Simulation summary

monoclinic Cs4LiInSn3 in Cc | r2SCAN | total magnetic moment per atom 0.00 μ_B/atom
YCu4Al in F-43m | r2SCAN | total magnetic moment per atom 0.00 μ_B/atom
CaCu4O3 in Pmmm | r2SCAN | total magnetic moment per atom 0.00 μ_B/atom
zinc blende MnSb | r2SCAN | total magnetic moment per atom 2.00 μ_B/atom; vs experiment: MnSb (phase not stated): saturation moment per atom 1.75 μB (0 K, absolute saturation)
monoclinic La2NiInO6 in P21/c | r2SCAN (remark: the magnetic order is undecided) | total magnetic moment per atom 0.10 μ_B/atom
hexagonal Ru3As2 in P63/mmc | r2SCAN+rVV10 | total magnetic moment per atom 0.00 μ_B/atom
hexagonal BeWN2 in P63mc | r2SCAN | total magnetic moment per atom 0.00 μ_B/atom
monoclinic GdNbSiN4 in C2/c | r2SCAN | total magnetic moment per atom 0.00 μ_B/atom
Pd5Te4 in P21 | r2SCAN+rVV10 | total magnetic moment per atom 0.00 μ_B/atom
MnAuSi2 in Pmmn | r2SCAN | total magnetic moment per atom 0.00 μ_B/atom
rhombohedral TbTiVN4 in R3m | r2SCAN (remark: 4f moments left out) | total magnetic moment per atom 0.00 μ_B/atom
orthorhombic Ca2Cu3Mn3Tc8O24 in Pmmm | r2SCAN+U (remark: the magnetic order is undecided) | total magnetic moment per atom 0.10 μ_B/atom
monoclinic BaCu4O5 in C2/m | r2SCAN | total magnetic moment per atom 0.03 μ_B/atom
LaCdAsO in P4/nmm | r2SCAN+rVV10 | total magnetic moment per atom 0.00 μ_B/atom
hexagonal Na2WO4 in P63/mmc | r2SCANh | total magnetic moment per atom 0.00 μ_B/atom
Ba3Sn3N4 in C2 | r2SCAN | total magnetic moment per atom 0.00 μ_B/atom
Sn in Im-3m | r2SCAN | total magnetic moment per atom 0.00 μ_B/atom
Sc7HfO4N4 in R-3m | r2SCAN | total magnetic moment per atom 0.00 μ_B/atom
tetragonal Ti2NbO5 in P4/mmm | r2SCAN+U (remark: the magnetic order is undecided) | total magnetic moment per atom 0.12 μ_B/atom
GaPO4 in P-43m | r2SCAN | total magnetic moment per atom 0.00 μ_B/atom
rhombohedral PbSnS2 in R-3m | r2SCAN+rVV10 | total magnetic moment per atom 0.00 μ_B/atom
triclinic ScC3N5 in P-1 | r2SCAN+rVV10 | total magnetic moment per atom 0.00 μ_B/atom
trigonal Fe4Ge3 in P-3m1 | r2SCAN (remark: the magnetic order is undecided) | total magnetic moment per atom 0.64 μ_B/atom
monoclinic MnGeSi2N5 in P21/c | r2SCAN | total magnetic moment per atom 0.00 μ_B/atom
(H3O)LiSO4 in Pna21 | r2SCAN | total magnetic moment per atom 0.00 μ_B/atom
tetragonal KLiTiF5 in P4/nmm | r2SCAN+U | total magnetic moment per atom 0.00 μ_B/atom
triclinic Cu2Ti2O5 in P-1 | r2SCAN | total magnetic moment per atom 0.00 μ_B/atom
NiCuAuSe in Immm | r2SCAN+rVV10 | total magnetic moment per atom 0.00 μ_B/atom
Fe4Ga3Ge in Im-3m | revTPSS | total magnetic moment per atom 0.18 μ_B/atom
tetragonal Ti5Mn3C in P4/mmm | PBEsol | total magnetic moment per atom 0.00 μ_B/atom
trigonal BiS in P-3m1 | optB86b-vdW | total magnetic moment per atom 0.00 μ_B/atom
BaSrTiF6 in P21/c | r2SCAN+U (remark: the magnetic order is undecided) | total magnetic moment per atom 0.22 μ_B/atom